{"formula": "TiTa2W5", "sg": "I4/mmm", "case": "neutral W_Ti center, 32 atoms per supercell", "xc": "r²SCAN", "density of states within about 0.4 eV of the Fermi energy [states/eV per atom]": 0.715}